First-principles data

PBEsol predicts that a neutral Cd vacancy defect (VCd) in CdI3 (C2, No. 5) (Cd-rich limit, 32-atom supercell) has a formation enthalpy of 2.77 eV. TM gives a neutral La self-interstitial (La(i)) in Cu2LaNi3 (P6/mmm, No. 191) (relative to the pure elements, supercell of 36 atoms) (remark: doubtful: it includes the strain energy of another functional's geometry) a formation enthalpy of 0.55 eV. PBEsol predicts that a neutral Sr-on-Ac antisite in SrAc2S2H4 (I4/mmm) (45-atom cell, from the pure elements) (remark: doubtful) has a formation enthalpy of 2.08 eV. r²SCAN predicts that a neutral Mg vacancy in MgYAu4Al2 (R-3m) (32-atom cell, from the pure elements) has a formation enthalpy of 0.88 eV. PET-OMAD-S (machine-learned potential) predicts that neutral Sb on the As site (SbAs) (site 2 of 2) in ordered In0.2Al0.8As0.4Sb0.6 (Cm, No. 8) (relative to the pure elements, supercell of 30 atoms) has a formation enthalpy of 0.54 eV. optPBE-vdW gives neutral Sb on the In site (SbIn) (site 1 of 2) in In3Pd12Sb (P4/mmm, No. 123) (relative to the pure elements, supercell of 32 atoms) (remark: doubtful: it includes the strain energy of another functional's geometry) a formation enthalpy of -0.02 eV. r²SCAN+D3(BJ) predicts that a neutral Zn vacancy defect (VZn) in N3Y4Zn (P63/mmc, No. 194) (relative to the pure elements, supercell of 48 atoms) (remark: doubtful: it includes the strain energy of another functional's geometry) has a formation enthalpy of 0.99 eV. mBEEF gives a neutral In vacancy defect (VIn) in CuIn4Mg (I4/mcm, No. 140) (relative to the pure elements, supercell of 24 atoms) (remark: doubtful: it includes the strain energy of another functional's geometry) a formation enthalpy of 0.61 eV. PBEsol gives a neutral Dy vacancy defect (VDy) in Ag2DyIn (Fm-3m, No. 225) (relative to the pure elements, supercell of 32 atoms) (remark: doubtful: the cells may be in different spin or electronic states, so their differences needn't come from the stated change) a formation enthalpy of 1.51 eV. LDA predicts that a neutral As vacancy defect (VAs) (site 4 of 5) in ordered InP0.375As0.625 (P3m1, No. 156) (relative to the pure elements, supercell of 48 atoms) (remark: doubtful: it includes the strain energy of another functional's geometry) has a formation enthalpy of 2.59 eV. vdW-DF-C09 predicts that a neutral La vacancy defect (VLa) in Ge4Ir3La2Zn (C222, No. 21) (relative to the pure elements, supercell of 30 atoms) (remark: doubtful: it includes the strain energy of another functional's geometry) has a formation enthalpy of 4.73 eV. PBEsol predicts that neutral Mg on the Ag site (MgAg) in AgF4Mg (P21/c, No. 14) (relative to the pure elements, supercell of 24 atoms) has a formation enthalpy of -7.11 eV. SevenNet-l3i5 (machine-learned potential) gives neutral H at an interstitial site (H(i)) in F6LiTc (Fm-3m, No. 225) (relative to the pure elements, supercell of 32 atoms) a formation enthalpy of 2.14 eV. HSE06+D3(BJ) predicts that a neutral Te vacancy defect (VTe) in ordered Hf0.5Ti0.5SeTe (P-3m1, No. 164) (relative to the pure elements, supercell of 54 atoms) (remark: doubtful: it includes the strain energy of another functional's geometry) has a formation enthalpy of 3.40 eV. r²SCAN predicts that a neutral Rh-on-Si antisite in Mg3RhAl3Si2 (P31m) (54-atom cell, from the pure elements) (remark: doubtful) has a formation enthalpy of -1.02 eV. PBEsol predicts that a neutral K vacancy defect (VK) in BiK4O12Ta3 (Im-3m, No. 229) (relative to the pure elements, supercell of 40 atoms) has a formation enthalpy of 4.50 eV.